With HSE06 ΔSCF on r2SCAN+rVV10 geometries, we obtain for a surface Zr atom (bonded to 6 O, and to N of the adsorbate; 1.2 Å below the adsorbate-free surface's top heavy atom) beside the adsorbed product of the step O-Zr(C5H5)(NMe2)2* → O-Zr(C5H5)(NMeCH2)* + HNMe2 (earlier: ZrCp(NMe2)3 binds at O-H and loses NMe2 as HNMe2) on hydroxylated monoclinic ZrO2(-111), with 4.5 bridging OH per nm² (coverage 0.75 per nm²) (remark: its lab check passed, but had no case like this; the product may have lower forms; less sure, as electrons probably drifted into a level that the hole pulls down; less sure for a transition metal in a compound) a Zr 3d5/2 BE shift from the substrate signal of 0.06 eV.
With rev-vdW-DF2, we obtain for Co(CO) adsorbed on Al/Co-terminated CoAl(110) precovered with 6.6 Al(CH3) per nm² (0.91 nm² cell) a net Bader charge of the adsorbate of -2.41 e, a ΔWF on adsorption of 0.71 eV and a maximum harmonic vibrational wavenumber of the adsorbate of 1920 cm-1.
Calculations on planar-constrained hexagonal h-Zn0.67Mg0.33O doped with Sn on 4.17% of cation sites and charge-balanced by 4.17% cation vacancies (zero stress, one Zn28Mg16Sn2O48 special quasirandom structure (SQS)) with r2SCAN+rVV10 (remark: not checked against measurements) yield a ΔE relative to wurtzite of 8.3 meV per formula unit.
With r2SCAN with HSE06 band edges, we obtain for Ru_i in rhombohedral TiBaO3 (#160) (remark: a lower state may be missing; a charge may not be stable) a zero-phonon line for hole capture in charge state +2 of 2.19 eV, a relaxation energy for hole capture in charge state +2 of 0.98 eV, a mean phonon energy ħω for hole capture at q = +2 of 53 meV, a lower bound on the Huang–Rhys factor S for hole capture in charge state +2 of 18.7, a classical nonradiative hole-trapping barrier (defect charge +2 before capture) of 0.37 eV and an emission FWHM at 300 K for hole capture in charge state +2 of 0.61 eV.
Calculations on the reaction Si-C + HCl → Si-Cl + H-C of one molecule with one Si-C bond in H-free amorphous silicon oxycarbide with 9 at.% C (Si42C10O64 model) (avg. over 3 typical bond sites) with r2SCAN on r2SCAN+rVV10 geometries (remark: barely checked against measurements; the glass is a bond-switching model; probably about 0.2 eV too low, to judge by coupled cluster on molecules) yield an ETS (vs. free gas + empty glass) of 3.55 eV and a barrier to reaction from the molecule's energetically most favourable state beside the bond of 2.59 eV.
With HSE, we obtain for wurtzite-type Zn0.67Mg0.33O containing Sc at 8.33% of cation sites and charge-balancing cation vacancies at 4.17% of cation sites (zero pressure, one Zn26Mg16Sc4O48 SQS, single-domain state) (remark: not checked against measurements) an elastic tensor component C11 of 192 GPa, an elastic tensor component C12 of 109 GPa, an elastic tensor component C13 of 95 GPa, an elastic tensor component C33 of 131 GPa and an elastic tensor component C44 of 47 GPa.
Calculations on AlH2(Me-amd) adsorbed on Al-terminated NiAl(100) (Me-amd: N,N'-dimethylacetamidinate) with rev-vdW-DF2 (remark: this method missed its lab check on binding energies) yield a harmonic free energy of adsorption at 10 Pa and 200 °C of -2.02 eV, a harmonic free energy of adsorption at 10 Pa and 300 °C of -1.67 eV and a harmonic free energy of adsorption at 10 Pa and 400 °C of -1.32 eV.
With HSE06 on r2SCAN+rVV10 geometries, we obtain for wurtzite AlN with Mg on 25% of the cation sites and Hf on 25% of the cation sites, with the dopants confined to every second basal plane (stress-free, Al24Mg12Hf12N48 cell, uniform polarization reversal through the layered hexagonal structure) a calculated band gap Eg (at the transition state) of 2.97 eV.
With r²SCAN, we obtain for an In atom (bonded to 6 O; 2.88 Å from the defect) at an O vacancy (charge +2; the missing O was bonded to 4 In; nearest metals In at 2.0 Å, In at 2.5 Å, In at 2.9 Å, In at 3.0 Å and Zn at 3.2 Å) in amorphous In-Zn-O with In:Zn = 5:1 (remark: such values missed their lab check, which had only other elements; a learned potential made the glass; includes a lasting rearrangement of the glass) a ¹¹⁵In quadrupolar coupling constant C_Q of 119 MHz and a ηQ of 0.37.
Calculations on InN (P63mc) with Te on 1.39% of the N sites (4.5×10²⁰ cm⁻³) (periodic array of neutral dopants, at the undoped r2SCAN lattice, no spin-orbit coupling) with TASK on r2SCAN geometries (remark: not checked against measurements) yield a M_rms·V_cell for dopant scattering of electrons (q = 0.37 Å⁻¹, states 0.90 eV from Ec) of 56 eV Å³.
Calculations on the antipolar Pbca phase of HfO2 with La substituted on 6.25% of the cation sites and 1.56% of the O sites vacant for charge compensation (Hf30La2O63 SQS supercell, one configuration, matched to the polar phase's (001) plane at 0% biaxial strain, own lowest-energy orientation) with LDA (remark: not checked against measurements) yield a relative energy (polar Pca2_1 film = 0) of -9.9 meV per formula unit.
With r²SCAN, we obtain for Au_In in Al7InN8 (#8) (chemically ordered alloy) an Au–N nearest-neighbour bond length for charge -1 of 2.17 Å, an off-centre displacement of the Au atom at charge -1 of 0.17 Å, an Au–N nearest-neighbour bond length for charge -2 of 2.15 Å and an off-centre displacement of the Au atom at charge -2 of 0.34 Å.
With r2SCAN+rVV10, we obtain for polar orthorhombic (Pca21) Hf0.5Zr0.5O2 with Lu on 6.25% of the cation sites and compensating vacancies on 1.56% of the O sites (clamped to the polar phase's (111) plane at +2% biaxial strain, in its own lowest orientation, one quasi-random Hf15Zr15Lu2O63 cell) an ECN(O) of 3.4 and an average length of bonds to O of 2.149 Å.
Calculations on an O atom (neighbours Zn at 1.92 Å (which has 4 O), Zn at 2.02 Å (4 O), Zn at 2.05 Å (3 O), In at 2.23 Å (5 O); 2.67 Å from the defect) at interstitial H (charge -1; as H on metal; nearest metals Zn at 1.7 Å, In at 2.1 Å, In at 3.0 Å, Zn at 3.3 Å and In at 3.9 Å) in amorphous In-Zn-O with In:Zn = 2:1 with HSE06 ΔSCF on r2SCAN geometries (remark: not checked against measurements; a learned potential made the glass; usually not the lowest form at this charge; without the cell's charged background, about 0.2 eV higher per unit of positive charge) yield an O 1s binding energy relative to the average for oxygen in the defect-free film of -0.49 eV.
Calculations on Zn on Si's site in 4H-SiC (P63mc) (on the hexagonal site of Si, net spin 3 μB at charge +1 and 2 μB at charge 0) with DD-r2SCAN (remark: the spin is unsure; such values missed their lab check) yield a vertical PL energy, conduction band electron captured by the defect at q = +1 of 2.80 eV, a vertical optical ionization energy, electron to the conduction band, initial charge state 0 of 3.45 eV and a vertical optical ionization energy, hole to the valence band, initial charge state +1 of 0.70 eV.
With GGA-PBEsol, we obtain for randomly placed Ir atoms on Al sites in Al3Sc (Pm-3m) (12.0 per 100 lattice sites, or 16% of the Al sites) a minimum interatomic distance r_min for Ir-Ir pairs of 2.83 Å, a shortest Ir–Sc distance of 2.69 Å, a shortest Ir–Al distance of 2.57 Å, a minimum interatomic distance r_min for Sc-Sc pairs of 3.75 Å, a shortest Sc–Al distance of 2.73 Å and a minimum interatomic distance r_min for Al-Al pairs of 2.67 Å.
With r2SCAN-D4/SMD//B3LYP-D4, we obtain for the aqueous cleavage of the Si-Ge bond of SiH2(GeH3)-GeH3 (a cluster model of SiGe) by water (1 further explicit water, in pure water, direct path with no adduct) (remark: this method missed its lab check; ωB97M-V's barriers for Ge and SiGe are far above those from measured etch rates) a Gibbs free energy barrier at 25 °C (largest rise from the reactants or any preceding minimum) of 136.5 kJ/mol and a log10 of the reaction rate per bond in 1/s from the Eyring equation for pure water at 25 °C of -11.1.
Calculations on Mo_i migration in NbSi2 (#180) with PBEsol on r2SCAN geometries (remark: not checked against measurements) yield a barrier to long-range 3D migration of 0.80 eV and a solution energy at the highest saddle point, relative to bulk Mo of 5.54 eV.
Calculations on H_i-V_La in hexagonal La2O3 (#164) (charge -2, C1 but nearly Cs symmetry, local vibrational mode: the highest of 3, mainly a stretch of O-H) with PBEsol at r2SCAN's lattice yield a ν_harm of 3624 cm-1.
Calculations on Be_i-Al_Ga in alpha-GaN (charge +2, atom: Be with 3 N at 1.67 to 1.68 Å, 1 Al at 2.24 Å and 5 Ga at 2.26 to 2.59 Å, part of the defect) with r2SCAN ΔSCF (remark: such values missed their lab check, which had only other elements) yield a Be 1s binding energy minus that of beryllium substituting for gallium in charge state -1 of 2.70 eV.
With PBEsol ΔSCF on r2SCAN+rVV10 geometries, we obtain for a surface In atom (bonded to 4 O, and to 2 F of the adsorbate; 1.0 Å below the adsorbate-free surface's top heavy atom) beside reacted MoF6 (split into F5MoO (with O from the slab, on In) and F (on In)) on bare (111) surface of cubic bixbyite In2O3 (surface concentration Γ = 0.56 nm⁻²) (remark: its lab check passed, but had no case like this; other products may be lower) an In 3d5/2 BE shift from the substrate signal of 0.42 eV.
Calculations on the reaction Ge-Se + HCl → Ge-Cl + H-Se of one molecule with one Ge-Se bond in GeSe2 (amorphous) (for one 2.44 Å Ge–Se bond chosen for its low-energy transition state, attacked Ge coordinated by 2 Se, leaving Se by 2 Ge, Ge–Se–Ge angle 94°) with rev-vdW-DF2 on r2SCAN+rVV10 geometries (remark: the same calculation in r2SCAN+rVV10 missed its lab check on reaction energies; a learned potential made the glass; the attacked bond doesn't fully break) yield an energy change on reaction, starting from the free gas and the gas-free glass (negative when favoured) of -0.05 eV.
Calculations on O_N-N_O in sinoite (Si2N2O) (charge +1, spin 1/2, about C1 symmetry, nucleus: Si with 3 N at 1.66 to 1.70 Å and 1 O at 1.78 Å, 1.66 Å from the atom with the most spin) with HSE yield a spin density integrated over the atom's Voronoi cell of 0.002 electrons, a spin-up minus spin-down s occupation in the atom's PAW sphere of -0.004 electrons, an atomic p spin population ρp (PAW sphere) of -0.009 electrons and an integrated d spin density inside the atomic PAW sphere of 0.008 electrons.
With r2SCAN+rVV10, we obtain for the band of the rock of CH3 bonded to Si (mixed with the antisymmetric Si-C stretch of CH3 bonded to Si; the 2nd highest in wavenumber of 3 such; 2 modes per cell) at the reacting site before the step O-SiMe3* + ZrCp(NMe2)3 → O-Zr(C5H5)(NMe2)2* + SiMe3(NMe2) (earlier: SiMe3(NMe2) binds at O-H and loses NMe2 as HNMe2) on α-cristobalite SiO2(101) with 4.9 single silanols per nm² (1.6 nm² cell) (remark: such values missed their lab check in r2SCAN+rVV10) an intensity-weighted mean harmonic frequency of 762 cm-1 and a harmonic band position after H → D exchange of 621 cm-1.
Calculations on the 12 Zn atoms in amorphous Ga-Zn-O with Ga:Zn = 5:1 (non-defective cell, melt-quench realization 3) with r2SCAN with semicore states (remark: such values missed their lab check; a learned potential made the glass) yield an avg. ⁶⁷Zn QCC magnitude (C_Q, all sites) of 20.5 MHz, a mean absolute ⁶⁷Zn quadrupolar coupling constant C_Q over the 7 sites coordinated by 4 O atoms of 20.3 MHz and a mean absolute ⁶⁷Zn quadrupolar coupling constant C_Q over the 4 sites coordinated by 5 O atoms of 20.4 MHz.
With r2SCAN ΔSCF, we obtain for a Zn atom (neighbours O at 1.94, 1.96, 1.96 and 2.11 Å; nearest metal Zn at 2.72 Å; 2.5 Å from the defect) at an O vacancy (charge +2; the missing O was bonded to 4 Zn; nearest metals Zn at 2.1 Å, Zn at 2.4 Å, Zn at 2.5 Å, Zn at 3.1 Å and Zn at 3.2 Å) in amorphous In-Zn-O with In:Zn = 1:5 (remark: not checked against measurements; a learned potential made the glass; includes a lasting rearrangement of the glass; without the cell's charged background, about 0.2 eV higher per unit of positive charge) a Zn 2p binding energy relative to the average for zinc in the defect-free film of 0.30 eV.
With HSE06+rVV10 on r2SCAN+rVV10 geometries, we obtain for Hf single atom + V_S(top) in free-standing 1T-TiS2 monolayer (remark: not checked against measurements; the atom pulls one of the sheet's from its place) an activation energy for penetration of the sheet from its lowest-energy site of 1.09 eV.
With r2SCAN on HSE06 geometries, we obtain for Si_Hf-C_O in HfO2 (#29) (charge -1, spin 1/2, on the O site with 4 Hf at a mean 2.18 Å, about C1 symmetry, nucleus: Hf with 6 O at 2.05 to 2.29 Å and 1 C at 2.42 Å, 2.42 Å from the atom with the most spin) (remark: this charge is never the stable one; the electron may be partly the host's own) a spin density integrated over the atom's Voronoi cell of 0.005 electrons.
Calculations on O_i migration in Nb2N (#162) (1 bar O2 atmosphere, fastest transport direction, lying in the (001) plane, ideal dilute solution assumed, compound formation excluded) with PBEsol + harmonic transition-state theory on rescaled r2SCAN geometries and vibrations (remark: not checked against measurements; beyond the dilute limit, so only a formal value) yield a log₁₀ of the permeability Φ (atoms m⁻¹ s⁻¹) at 100 °C of 27.1, a log₁₀ of the permeability Φ (atoms m⁻¹ s⁻¹) at 400 °C of 22.9 and a log₁₀ of the permeability Φ (atoms m⁻¹ s⁻¹) at 800 °C of 20.9.
Calculations on an NbOI2-type monolayer of NbOI2 (at +1% biaxial strain, relaxed from a polar start) with LDA (remark: the same calculation in r2SCAN+rVV10 missed its lab check) yield a metal polar displacement along the M–O chain axis of 0.058 Å.
Calculations on interstitial O in amorphous In-Ga-Zn oxide (In:Ga:Zn = 4:1:1) (at a site where it rests at charge 0 as a peroxide ion, with O bonded to In at 2.15 Å, In at 2.37 Å, and O bonded to In at 2.15 Å, In at 2.28 Å, In at 2.38 Å) with HISS (remark: a learned potential made the glass; not checked against measurements, and a related check on crystals missed; a single hole may be bound too weakly; one site in one model; includes a lasting rearrangement of the glass) yield an effective electron–electron correlation energy U of -0.62 eV.
With ωB97M-V/SMD//B3LYP-D4 with no outer waters, we obtain for the aqueous conversion of [Mn(C10H12N2O8)(H2O)]²⁻ (pentagonal bipyramidal, sextet, ligand bound by 2 amine N and 4 carboxyl O) to [Mn(C10H12N2O8)]²⁻ (octahedral, sextet, ligand bound by 2 amine N and 4 carboxyl O) (balanced by liquid water; ligand, in any protonation state: ethylenediaminetetraacetate) (remark: not checked against measurements) a standard Gibbs free energy change at 25 °C of 0.4 kJ/mol.